Compound & Case & Functional & Remark & Result \\
\hline
the gas-phase ion-pair formation e⁻ + Mo(iPr)Cl5 → MoCl5⁻ + iPr⁺ + e⁻ & - & PBE0-D3(BJ)//ωB97X-D3(BJ) & not checked against measurements & thermochemical threshold energy at 0 K 3.70 eV \\
monoclinic (P21/c) ZrO2 with Ca on 3.12% of the cation sites and compensating vacancies on 1.56% of the O sites & clamped to the polar phase's (001) plane at 0% biaxial strain, in its own lowest orientation, one quasi-random Zr31CaO63 cell & r²SCAN+rVV10 & - & effective coordination number of Ca 5.9; mean bond length of Ca 2.273 Å; effective coordination number of Zr 6.6; mean bond length of Zr 2.138 Å; effective coordination number of O 3.4; mean bond length of O 2.140 Å \\